Calculated properties

| Compound | Symmetry | Case | Method | Remark | Result |
|---|---|---|---|---|---|
| Re2FeNi12Rh8B6 | Fm-3m, cubic | - | r2SCAN | - | ρ 10.60 g/cm³; ΔE vs. competing phases 24 meV atom⁻¹; E_coh 5.62 eV per atom; electronic density of states at the Fermi level N(EF) 0.63 per eV per atom |
| Cs2Sb2TeS3 | P-1, triclinic | - | HSE06 | - | calculated min. direct gap 2.22 eV; calculated Eg (with SOC) 2.02 eV |
| CuVO4 | Imma | - | r2SCAN+U | - | net magnetic moment μ 0.00 μB per atom |
| NaCl-type magnesium selenide | - | H in an interstitial position | r2SCAN | - | binding energy Eb of one inserted H atom -2.53 eV; effective volume of one added hydrogen atom 7.4 Å³; ΔM_tot of the cell on adding one H atom 1 Bohr magnetons |
| NaBa2Cr4P4 | I4mm, tetragonal | - | r2SCAN+rVV10 | - | shear modulus of elasticity 28 GPa; elastic modulus 71 GPa |
| Mn2FeSn3 | Cmmm | - | r2SCAN | - | compression modulus 74 GPa |
| Ag7Au2 | P-31m, trigonal | - | r2SCAN | - | calculated band gap Eg 0.00 eV |
| AgCuCdSiSe4 | I-4, tetragonal | (100) surface | r2SCAN | - | surface energy 0.45 J m-2 |
| GaCrMo2O8 | Immm | - | HSE06 | - | net magnetic moment μ 0.00 μB per atom |
| BaAc7Sb5Te2Se | P4/mmm | - | r2SCAN+rVV10 | - | γ (most stable face and termination) 0.47 J m-2; WF of the most easily formed facet in its most stable termination 1.52 eV |
| CsSc2ThAsTe3 | P-3m1, trigonal | - | r2SCAN | - | cell volume per atom 31.2 Å3/atom |
| AgAl5S8 | F-43m, cubic | - | r2SCAN | - | calculated band gap Eg 1.93 eV |
| CrSiTeO8 | C2221, orthorhombic | (010) surface | r2SCAN+rVV10 | - | E_vac − E_VBM (semilocal DFT) 9.02 eV; semi-local DFT electron affinity (EA) 6.67 eV |
| Sr2ZrGeO6 | Pnma, orthorhombic | - | r2SCAN | - | cell volume per atom 15.1 Å3/atom |
| YSc2AlO6 | Cmc21, orthorhombic | - | r2SCAN | - | cell volume per atom 11.6 Å3/atom |
| Ca4Al6O13 | I-43m | - | r2SCAN | - | formation energy from the elements -3.28 eV per atom |
| Na6BiS2 | P-3m1 | - | r2SCAN+rVV10 | - | formation energy from the elements -0.92 eV per atom |
| KNaTiO2(O2) | Cc, monoclinic | - | derived from HSE06, and from the study of self-trapping (r2SCAN, with the carrier's self-interaction removed), with any spin-orbit correction | - | calculated band gap (including any spin-orbit correction) minus the self-trapped hole level depth 2.05 eV |
| Zr(CO3)(OH)2 | P21, monoclinic | - | r2SCAN+rVV10 | - | compression modulus 98 GPa |
| Tl4Ba3V2O8TeBr2 | P-3m1, trigonal | - | r2SCAN | - | net magnetic moment μ 0.00 μB per atom |
| GeSi9 | R-3m, rhombohedral | - | HSE06+D3 | - | calculated min. direct gap 1.87 eV; calculated Eg (with SOC) 0.69 eV; ρ 2.73 g/cm³; ΔE vs. competing phases 6 meV atom⁻¹ |
| V2O3(SO4)2 | R32 | - | r2SCAN+rVV10 | - | ρ 3.29 g/cm³; ΔE vs. competing phases 65 meV atom⁻¹; E_coh 4.99 eV per atom |
| Ca6Zr7Tc(BO3)14 | R-3, rhombohedral | - | r2SCAN | the magnetic order is undecided | net magnetic moment μ 0.04 μB per atom |
| Cd2ZnTe3 | Cc, monoclinic | - | r2SCAN+rVV10 | - | compression modulus 46 GPa |